Calculated properties

Formula & Functional & Remark & Ir-C bond length in the transition state (breaking bond) [Å] & ν‡ (magnitude of the imaginary frequency, fixed slab) [1/cm] & net Bader charge of the adsorbate at the transition state [e] & E$_{ZPE}$(TS) − E$_{ZPE}$(IS) [eV] \\
\hline
Ir(CH$_2$CHCH$_2$)(CO)$_3$* → Ir(CO)$_3$* + CH$_2$CHCH$_2$* on Ir(211) & rev-vdW-DF2 & it probably has a faster way to split & 2.60 & 136 & -0.41 & 0.00 \\